Compound, Space group, Case, experiment, Theory, Remark, Result
(110) zinc blende gallium arsenide surface, "F-43m, no. 216", 8.2 Å thin film, "electron affinity 4.07 eV (single crystal, (110) face, photoelectric threshold minus gap)", HSE06@PBE, -, E_vac − E_CBM 3.61 eV
ordered MoSe1.5Te0.5, "P3m1, no. 156", "neutral Mo-on-Se antisite (site 1 of 3), 24 atoms per supercell", -, LDA, -, cell spin magnetic moment 2 μB; maximum site-projected spin moment 1.325 μB
Mg-Cu-Au-Sn compound Mg4CuAu3Sn4, "P-43m, no. 215", -, -, GGA-PBE, -, ΔEf -0.39 eV atom⁻¹
ordered Sr0.5Ca1.5ZnWO6, "P1, no. 1", -, -, LDA, doubtful, effective mass of electrons 1.93 m_e
(11-20) indium fluoride surface, "R-3c, no. 167", 10.8 Å thin film, bulk InF3 (R-3c): band gap 8.2 eV, LDA, -, computed Eg (direct) 2.614 eV
ordered LaCl1.5Br1.5, "Pm, no. 6", -, -, GGA-PBEsol, -, bulk modulus B0 34 GPa
SbNbS4, P-6m2, "Br substituting for S (next to 3 Sb), 1 in 16", -, r²SCAN+D3(BJ)-ATM+SOC, doubtful, DOS near EF (about ±0.4 eV) 0.494 states/eV per atom
Sn3TeSe5, -, 2D sheet, -, PBEsol+D3(BJ), doubtful, E_vac − E_VBM 5.76 eV